First-principles data

Sb2(AsO4)(PO4) (space group P2_1/m, #11) by DFT (r2SCAN) => formation energy -1.69 eV per atom
CsSnI2Cl (space group Pnma, #62) by r2SCAN+rVV10 => formation energy -1.27 eV per atom